Calculated properties

Crystal & Symmetry & System & Method & Result \\
\hline
HgZnSeTe & #25 & - & DFT-LDA & bulk modulus 56 GPa \\
willemite-II Si$_{3}$N$_{4}$ & #220 & +1.5% uniaxial strain along [001] & MACE-MPA-0 (machine-learned potential) & energy relative to the unstrained cell 1.701 meV/atom; uniaxial stress, positive in tension 3.759 GPa \\
SnTi$_{2}$Pb$_{3}$O$_{9}$ & #123 & - & revPBE & energy of formation -1.93 eV per atom \\
InGaSb2 & Cc & - & GGA-PBEsol & volume 31.6 Å³ per atom \\